C<sub>6</sub>Ti<sub>7</sub> in R-3; GGA-PBEsol; mass per unit volume: 4.86 g/cm3; energy above the convex hull of competing phases: -8 meV atom⁻¹; total density of states (TDOS) at E<sub>F</sub>: 0.21 per eV per atom
O<sub>8</sub>V<sub>3</sub>Zn in Iba2; r2SCAN+U; mass per unit volume: 3.89 g/cm3; energy above the convex hull of competing phases: -1 meV atom⁻¹